SrRuFeO6 (P-31c), -4.5% biaxial strain in the (0001) plane, other dimensions held by CHGNet 0.3.0 (machine-learned potential) -> energy relative to the unstrained cell 31.82 meV/atom, mean in-plane stress, positive in tension -10.27 GPa
Pt₄Sr₃BaTe₄ (C2/m), +1% [010] uniaxial strain by PBEsol -> energy relative to the unstrained cell 0.669 meV/atom, uniaxial stress, positive in tension 0.874 GPa
Cd₅SeTe₄ (I4̄), +2.25% [110]/[001] shear strain by PET-MAD-S 1.6+D3(BJ) (machine-learned potential) -> energy relative to the unstrained cell 1.041 meV/atom, shear stress 0.435 GPa
Co₆W₇ (R3̄m), (101̄0) plane strained biaxially by +2.4%, remaining dimensions unchanged by PET-OMAD-S (machine-learned potential) -> energy relative to the unstrained cell 29.45 meV/atom, mean in-plane stress, positive in tension 14.48 GPa